First-principles data

With r2SCAN+rVV10, we obtain for polar orthorhombic (Pca21) HfO2 with Y on 6.25% of the cation sites and compensating vacancies on 1.56% of the O sites (clamped to the polar phase's (001) plane at -3% biaxial strain, in its own lowest orientation, one quasi-random Hf30Y2O63 cell) a Bader charge of Y (average) of 2.23 e, a Bader charge of Hf (average) of 2.72 e and a Bader charge of O (average) of -1.37 e.